Calculated properties

a 3-atom Rh cluster on a free monolayer of MoS2, with one top S in 16 missing, unreacted with the surface
functional: rev-vdW-DF2
remark: the same calculation in r2SCAN+rVV10 missed its lab check
energy of the heaped or upright form less the flat-lying form: 1.86 eV

4-atom Mn cluster on bare Ti-terminated TiN(111), adsorbed without reacting with the surface
functional: RPBE
remark: the same calculation in r2SCAN+rVV10 missed its lab check; the slab's magnetism may be an artefact
energy of the heaped or upright form less the flat-lying form: 1.20 eV

supported Mo_4 cluster on θ-TaN(0001) terminated by a complete NH layer at the next N positions, adsorbed without reacting with the surface
functional: PBEsol
remark: the same calculation in r2SCAN+rVV10 missed its lab check; rests on an intact structure that is metastable against reacting with the surface; an idealized termination
energy of the heaped or upright form less the flat-lying form: -3.53 eV

iridium cluster (n = 4) on a monolayer WSe2 support, adsorbed without reacting with the surface
functional: PBEsol
remark: the same calculation in r2SCAN+rVV10 missed its lab check
energy of the heaped or upright form less the flat-lying form: -0.89 eV

3-atom rhodium cluster supported on fluorinated α-Al2O3(0001) at a bridging fluorine coverage of 15.3 nm⁻², adsorbed without reacting with the surface
functional: PBEsol
remark: the same calculation in r2SCAN+rVV10 missed its lab check; the flat form may be barely stable, or a saddle
energy of the heaped or upright form less the flat-lying form: -0.09 eV

a 5-atom Pd cluster on Cu(111), unreacted with the surface
functional: RPBE
remark: the same calculation in r2SCAN+rVV10 missed its lab check
energy of the heaped or upright form less the flat-lying form: 0.80 eV

a 4-atom In cluster on α-cristobalite SiO2(101) with 4.9 single silanols per nm², unreacted with the surface
functional: HSE06+D3(BJ)//r2SCAN+rVV10
remark: the same calculation in r2SCAN+rVV10 missed its lab check; a larger cell may hold a lower, longer shape; the flat form isn't level
energy of the heaped or upright form less the flat-lying form: 0.55 eV

2-atom Rh cluster on single-layer hexagonal BN, adsorbed without reacting with the surface
functional: PBEsol
remark: the same calculation in r2SCAN+rVV10 missed its lab check
energy of the heaped or upright form less the flat-lying form: 0.68 eV

rhodium cluster (n = 6) on a monolayer MoTe2 support, adsorbed without reacting with the surface
functional: rev-vdW-DF2
remark: the same calculation in r2SCAN+rVV10 missed its lab check; rests on an intact structure that is metastable against reacting with the surface; the flat form isn't level
energy of the heaped or upright form less the flat-lying form: -0.84 eV

rhodium cluster (n = 3) on a monolayer WS2 support, adsorbed without reacting with the surface
functional: r2SCAN+rVV10
remark: this method missed its lab check
energy of the heaped or upright form less the flat-lying form: 0.42 eV

Ir(111)-supported Ta5 cluster, adsorbed without reacting with the surface
functional: PBEsol
remark: the same calculation in r2SCAN+rVV10 missed its lab check
energy of the heaped or upright form less the flat-lying form: 0.99 eV

Ru(0001)-supported Ir4 cluster, adsorbed without reacting with the surface
functional: r2SCAN+rVV10
remark: this method missed its lab check; a larger cell may hold a lower, longer shape
energy of the heaped or upright form less the flat-lying form: 1.19 eV